| compound | space group | case | method | remark | mass-weighted displacement ΔQ between the charge states (0/-1) [amu^½ Å] | largest displacement of an atom between the charge states (0/-1) [Å] |
|---|---|---|---|---|---|---|
| monoclinic HfO2 | P2_1/c | boron at an interstitial site, net spin 1 μB at charge 0 and 0 μB at charge -1 | hybrid DFT (HSE06) | one charge is never the lowest (negative U) | 6.13 | 0.75 |